DFT results

WC+SOC run on tetragonal In3Ga2P5 (space group P4/mmm) finished: density of states N(E) averaged over approximately EF ± 0.2 eV = 0.357 states/eV per atom
PBEsol run on orthorhombic MgRuAl (space group Amm2) finished: density of states N(E) averaged over approximately EF ± 0.2 eV = 0.399 states/eV per atom, polycrystalline shear modulus in the Voigt-Reuss-Hill approximation = 60.55 GPa, Young's modulus (Voigt–Reuss–Hill average) = 157.0 GPa, Poisson's ratio (Voigt–Reuss–Hill average) = 0.297, aggregate compressional wave velocity VP = 6.057 km s⁻¹, transverse sound velocity vt of the polycrystalline aggregate = 3.256 km s⁻¹
PBEsol run on tetragonal La2Co4GeSb3 (space group P-4m2) finished: density of states N(E) averaged over approximately EF ± 0.2 eV = 0.702 states/eV per atom, spin polarization near the Fermi level = 2.43 %, polycrystalline shear modulus in the Voigt-Reuss-Hill approximation = 50.62 GPa, Young's modulus (Voigt–Reuss–Hill average) = 133.5 GPa, single-crystal elastic constant C11 = 198.0 GPa, single-crystal elastic constant C12 = 68.77 GPa
r2SCAN run on monoclinic Ag3Cl5 (space group C2/m), +2% uniaxial strain along [010] finished: density of states N(E) averaged over approximately EF ± 0.2 eV = 0.292 states/eV per atom, strain energy = 0.445 meV atom⁻¹, uniaxial tensile stress (negative in compression) = 0.483 GPa
PBEsol run on tetragonal Hf3RuRh2 (space group P4/mmm), at 4 GPa finished: density of states N(E) averaged over approximately EF ± 0.2 eV = 0.740 states/eV per atom
r2SCAN+D3(BJ) run on orthorhombic CuSbTe (space group Pmn21) finished: density of states N(E) averaged over approximately EF ± 0.2 eV = 0.363 states/eV per atom
MS-B86bl run on Nb2Co3Ir (space group R-3m) finished: density of states N(E) averaged over approximately EF ± 0.2 eV = 1.456 states/eV per atom
mBEEF run on rhombohedral Sc4NiPd2Zn (space group R-3m) finished: density of states N(E) averaged over approximately EF ± 0.2 eV = 0.684 states/eV per atom
r2SCAN run on cubic Zr3GaC (space group Pm-3m) finished: density of states N(E) averaged over approximately EF ± 0.2 eV = 0.432 states/eV per atom, polycrystalline shear modulus in the Voigt-Reuss-Hill approximation = 81.67 GPa, Young's modulus (Voigt–Reuss–Hill average) = 205.8 GPa, single-crystal elastic constant C11 = 292.9 GPa, single-crystal elastic constant C12 = 67.77 GPa, single-crystal elastic constant C44 = 65.75 GPa
PBEsol run on tetragonal Ga2TeS (space group P4/mmm) finished: density of states N(E) averaged over approximately EF ± 0.2 eV = 0.344 states/eV per atom, Fermi velocity averaged over the Fermi surface = 9.023 10⁵ m/s
LAK run on orthorhombic Ru4Ni (space group Immm) finished: density of states N(E) averaged over approximately EF ± 0.2 eV = 0.908 states/eV per atom
HSE06 run on rhombohedral Zr6NO (space group R-3) finished: density of states N(E) averaged over approximately EF ± 0.2 eV = 0.399 states/eV per atom
HSE06 run on V3Nb7 (space group C2/m) finished: density of states N(E) averaged over approximately EF ± 0.2 eV = 1.071 states/eV per atom
r2SCAN run on monoclinic Nb2Ni2Zn3 (space group C2/m), +2% uniaxial strain along [010], other dimensions held finished: density of states N(E) averaged over approximately EF ± 0.2 eV = 0.624 states/eV per atom, strain energy = 3.625 meV atom⁻¹, uniaxial tensile stress (negative in compression) = 4.532 GPa
PBEsol run on LaAlGe (space group P-6m2) finished: density of states N(E) averaged over approximately EF ± 0.2 eV = 0.190 states/eV per atom, Fermi velocity averaged over the Fermi surface = 3.541 10⁵ m/s
r2SCAN+rVV10 run on trigonal TaSi2C3 (space group P3m1), on the lattice of GeSi2C3 finished: density of states N(E) averaged over approximately EF ± 0.2 eV = 0.386 states/eV per atom
r2SCAN run on monoclinic PtV2S6 (space group C2/m) finished: density of states N(E) averaged over approximately EF ± 0.2 eV = 0.168 states/eV per atom
vdW-DF2 run on monoclinic Hf3Ni4Zn2 (space group C2/m) finished: density of states N(E) averaged over approximately EF ± 0.2 eV = 0.670 states/eV per atom
BEEF-vdW run on orthorhombic Cu2In3Bi (space group Fmm2) finished: density of states N(E) averaged over approximately EF ± 0.2 eV = 0.441 states/eV per atom
WC run on tetragonal Mo2Ni (space group I4/mcm) finished: density of states N(E) averaged over approximately EF ± 0.2 eV = 1.053 states/eV per atom
PBEsol run on trigonal W2PtCo2Si4 (space group P3m1) finished: density of states N(E) averaged over approximately EF ± 0.2 eV = 0.528 states/eV per atom, polycrystalline shear modulus in the Voigt-Reuss-Hill approximation = 57.54 GPa, Young's modulus (Voigt–Reuss–Hill average) = 158.4 GPa, single-crystal elastic constant C11 = 279.8 GPa, single-crystal elastic constant C12 = 172.4 GPa, single-crystal elastic constant C13 = 179.0 GPa
GFN1-xTB (tight binding) run on tetragonal CSi7 (space group P-4m2), -3% uniaxial strain along [110] finished: density of states N(E) averaged over approximately EF ± 0.2 eV = 0.043 states/eV per atom, strain energy = 5.497 meV atom⁻¹, uniaxial tensile stress (negative in compression) = -2.985 GPa
PBEsol run on trigonal Mg2Au2AsSb (space group P3m1) finished: density of states N(E) averaged over approximately EF ± 0.2 eV = 0.222 states/eV per atom
r2SCAN run on orthorhombic Na4Si3Ge (space group Pmm2), +1% biaxial strain in the (010) plane, other dimensions held finished: density of states N(E) averaged over approximately EF ± 0.2 eV = 0.262 states/eV per atom, strain energy = 1.453 meV atom⁻¹, ⟨σ∥⟩ (tension positive) = 0.899 GPa